Computed values

r2SCAN0 gives antifluorite K2Se [Fm-3m] a theoretical direct band gap of 4.00 eV. HSE predicts that tetragonal TlInSe₂ [I4/mcm] has a theoretical direct band gap of 1.24 eV. As measured, it has a smallest direct gap of 1.36 eV (TlSe type, single crystal, forbidden direct transition, extrapolated to zero pressure, optical absorption).